DFT results

gas-phase reaction SiMe2(NMe2)2 + NH3 → SiMe2(NH2)(NMe2) + HNMe2 / ωB97M(2)//PBE0-D3(BJ) (remark: not checked against measurements; the barrier from the reactants' complex may be much higher) / activation enthalpy at 298 K (one step, from separated reactants) 137.2 kJ/mol
free pair of neutral carbon and rhenium atoms, lowest electronic state found, classical scattering by the repulsive part of the potential, by centre-of-mass energy / scalar-relativistic ωB97M-V (remark: not checked against measurements) / momentum-transfer cross section (at 100 eV) 2.58 Å² / momentum-transfer cross section (at 300 eV) 1.59 Å² / momentum-transfer cross section (at 1000 eV) 0.794 Å² / momentum-transfer cross section (at 3000 eV) 0.373 Å²
bare Si(001)-2×1, band of the bend of SiH bonded to C and two Si (mixed with the C-Si stretch of SiH2 bonded to C and Si; skeletal bend at C bonded to four Si; the 2nd highest in wavenumber of 3 such; one mode per cell) at the reacting site after the step Si2H6(g) → Si2H5* + H* (at the two atoms of one dimer (bare Si and bare C)), 2.4 nm² cell / rev-vdW-DF2 (remark: the product may have lower forms) / harmonic wavenumber 695 cm-1
amorphous In-Ga-Zn oxide (In:Ga:Zn = 1:1:4), Zn atom (neighbours O at 2.02, 2.02, 2.02 and 2.02 Å; nearest metal Zn at 2.83 Å; 4.18 Å from the defect) at interstitial H (charge 0; as H on metal; nearest metals Zn at 1.8 Å, Zn at 1.9 Å, Zn at 2.9 Å, Zn at 2.9 Å and Ga at 3.2 Å) / HSE06 on r2SCAN geometries (remark: a learned potential made the glass; this form is never the stable one in HSE06) / net s spin on the atom (in its PAW sphere) -0.001 electrons / net p spin on the atom (in its PAW sphere) -0.001 electrons / net d spin on the atom (in its PAW sphere) 0.002 electrons
atomic O adsorbed on Ru(10-11) / RPBE//rev-vdW-DF2 (remark: the same calculation in rev-vdW-DF2 missed its lab check) / formation energy (against H2O(g) and H2(g)) -0.33 eV
reaction AlH3(N(CH3)3)* → AlH3* + N(CH3)3* on Al-terminated RuAl(100) precovered with 14.9 Al per nm², 1.07 nm² cell / harmonic transition-state theory on optB88-vdW//rev-vdW-DF2 (remark: the same calculation in rev-vdW-DF2 missed its lab check on clean surfaces' barriers; the barrier may be far too high, as the path may not begin at the reactant's lowest pose; the layer is metastable; only an estimate, as no saddle converged; may be too fast, as any rise to the separated fragments isn't counted) / log10 of the reaction probability per collision from the gas (300 °C) 0.0
the gas-phase protolysis Ni(CH2CHCH2)Cp + HCl → NiCpCl + CH3CHCH2 / PW6B95-D3(BJ)//ωB97X-D3(BJ) (remark: the same calculation in ωB97M-V missed its lab check on activation energies) / activation enthalpy at 298 K (from separated reactants, triplet path) 71.2 kJ/mol
reaction Ni(EtCp)2* → Ni(cyclo[C(CHCH3)CHCHCHCH])(EtCp)* + H* on Ni-terminated δ-Ni2Si(100) (axes b < a < c) precovered with 22.9 Ni per nm², 1.57 nm² cell / RPBE//rev-vdW-DF2 / activation barrier from the adsorbed reactant 0.45 eV / energy of the transition state relative to the gas-phase reactant 0.02 eV / energy of the transition state less that on the clean surface, both relative to the gas -0.21 eV